First-principles data

Q: What does PBEsol give for AlY3O6 (R3, No. 146) (-3.6% strain along the [11-20] axis, no transverse cell relaxation) (remark: doubtful)?
A: The hole conductivity effective mass (directional harmonic mean) is 2.167 m_0.

Q: What does PBE+D3 give for Ba2HgGa2O6 (R-3m) (remark: doubtful)?
A: The hole conductivity effective mass (directional harmonic mean) is 1.166 m_0.

Task: estimate the PBEsol result for SnZrSr2O6 (I4/m, No. 87) (remark: doubtful).
Answer: hole conductivity effective mass (directional harmonic mean) 2.401 m_0

Q: What does PBEsol+D3 give for Hg2ClI (I4mm, No. 107)?
A: The hole conductivity effective mass (directional harmonic mean) is 0.772 m_0.

Q: What does SCAN give for Ti2HfBa3O9 (Amm2, No. 38) (remark: doubtful)?
A: The hole conductivity effective mass (directional harmonic mean) is 1.460 m_0.

Q: What does PW91 give for wurtzite AlN (P63mc) (+3.6% shear strain between [0001] and [11-20])?
A: The hole conductivity effective mass (directional harmonic mean) is 0.705 m_0, the elastic strain energy is 4.840 meV atom⁻¹ and the stress in shear is 4.014 GPa.

Q: What does PBE give for InScN2 (P3m1, No. 156) (remark: doubtful)?
A: The hole conductivity effective mass (directional harmonic mean) is 0.577 m_0.

Q: What does PBE give for SnSi5C6 (P3m1) (-2.4% biaxial strain in the (0001) plane)?
A: The hole conductivity effective mass (directional harmonic mean) is 0.611 m_0, the elastic strain energy is 21.87 meV atom⁻¹ and the half-trace of the in-plane stress tensor (compression negative) is -13.31 GPa.

Task: estimate the GLLB-SC result for moschelite (HgI) (I4/mmm).
Answer: hole conductivity effective mass (directional harmonic mean) 0.614 m_0

Q: What does PBEsol+D3 give for Sb4S3Se3 (Pmc21) (+1.2% uniaxial strain along [001])?
A: The hole conductivity effective mass (directional harmonic mean) is 0.557 m_0.

Task: estimate the PBE result for Al3GaP2Sb2 (P-4m2, No. 115) (+2% equibiaxial strain in (001)).
Answer: hole conductivity effective mass (directional harmonic mean) 0.188 m_0, elastic strain energy 5.813 meV atom⁻¹ and half-trace of the in-plane stress tensor (compression negative) 1.852 GPa

Task: estimate the r2SCAN result for cadmium metagermanate (R-3c, No. 167) (-2% equibiaxial strain in (0001)).
Answer: hole conductivity effective mass (directional harmonic mean) 1.797 m_0, elastic strain energy 13.74 meV atom⁻¹ and half-trace of the in-plane stress tensor (compression negative) -10.60 GPa

Task: estimate the LDA result for BaGeCO (P3m1, No. 156).
Answer: hole conductivity effective mass (directional harmonic mean) 2.142 m_0

Q: What does PBEsol give for TiSi3C4 (P3m1)?
A: The hole conductivity effective mass (directional harmonic mean) is 0.722 m_0.

Task: estimate the PBEsol result for Al2GaAs3 (Imm2, No. 44).
Answer: hole conductivity effective mass (directional harmonic mean) 0.183 m_0

Task: estimate the PBEsol result for TiZrSr2O6 (P4/mbm, No. 127) (remark: doubtful).
Answer: hole conductivity effective mass (directional harmonic mean) 1.030 m_0

Task: estimate the r2SCAN result for MgLa4OS6 (P6_3mc, No. 186) (+3% strain along the [0001] axis, no transverse cell relaxation).
Answer: hole conductivity effective mass (directional harmonic mean) 0.832 m_0

Q: What does PBE give for AlBi2ScO6 (R3, No. 146) (+3% equibiaxial strain in (0001))?
A: The hole conductivity effective mass (directional harmonic mean) is 2.484 m_0, the elastic strain energy is 19.09 meV atom⁻¹ and the half-trace of the in-plane stress tensor (compression negative) is 7.754 GPa.

Q: What does PBE give for tetragonal perovskite RbTaO3 (P4mm) (remark: doubtful)?
A: The hole conductivity effective mass (directional harmonic mean) is 1.545 m_0.

Q: What does PBEsol give for Ruddlesden-Popper distrontium stannate (I4/mmm, No. 139) (+1% equibiaxial strain in (100))?
A: The hole conductivity effective mass (directional harmonic mean) is 1.343 m_0, the elastic strain energy is 2.351 meV atom⁻¹ and the half-trace of the in-plane stress tensor (compression negative) is 2.675 GPa.

Task: estimate the PBEsol result for cubic strontium hafnium oxide (at 2 GPa) (remark: doubtful).
Answer: hole conductivity effective mass (directional harmonic mean) 1.234 m_0

Task: estimate the PBEsol result for CaSrO2 (R-3m, No. 166).
Answer: hole conductivity effective mass (directional harmonic mean) 0.820 m_0

Task: estimate the r2SCAN result for LaGdO3 (P3m1).
Answer: hole conductivity effective mass (directional harmonic mean) 1.281 m_0 and maximum spin magnetic moment on a single atom 6.755 μ_B

Task: estimate the LDA result for WZrO5 (I4mm, No. 107) (at 2.5 GPa) (remark: doubtful).
Answer: hole conductivity effective mass (directional harmonic mean) 1.543 m_0

Task: estimate the PBE+D3(BJ) result for Mo4SeS7 (Cm, No. 8) (+2.25% equibiaxial strain in (001)).
Answer: hole conductivity effective mass (directional harmonic mean) 0.797 m_0, elastic strain energy 6.800 meV atom⁻¹ and half-trace of the in-plane stress tensor (compression negative) 2.784 GPa

Q: What does r2SCAN give for a sheet of FeCl3 (remark: doubtful)?
A: The hole conductivity effective mass (directional harmonic mean) is 4.502 m_0.

Task: estimate the PBEsol result for AlNaCs2Cl6 (Fm-3m, No. 225) (under biaxial strain of -3% in the (001) plane, other dimensions fixed) (remark: doubtful).
Answer: hole conductivity effective mass (directional harmonic mean) 1.409 m_0 and elastic strain energy 9.792 meV atom⁻¹

Q: What does LDA give for AlGaBAs3 (P3m1, No. 156)?
A: The hole conductivity effective mass (directional harmonic mean) is 0.154 m_0, the polycrystalline shear modulus in the Voigt-Reuss-Hill approximation is 51.97 GPa, the E_VRH is 130.2 GPa, the single-crystal elastic constant C11 is 154.0 GPa and the single-crystal elastic constant C12 is 47.94 GPa.

Task: estimate the PBE result for Fe2BiLaO6 (R3, No. 146) (-4.5% equibiaxial strain in (11-20)) (remark: doubtful).
Answer: hole conductivity effective mass (directional harmonic mean) 1.629 m_0

Q: What does TPSS give for ZrHf2GeO8 (Amm2, No. 38) (remark: doubtful)?
A: The hole conductivity effective mass (directional harmonic mean) is 1.842 m_0.

Q: What does rev-vdW-DF2 give for YRbCs2F6 (Fm-3m, No. 225) (remark: doubtful)?
A: The hole conductivity effective mass (directional harmonic mean) is 1.502 m_0.

Task: estimate the PBE result for In2GaAlO6 (R3) (-2.4% uniaxial strain along [1-100]) (remark: doubtful).
Answer: hole conductivity effective mass (directional harmonic mean) 1.636 m_0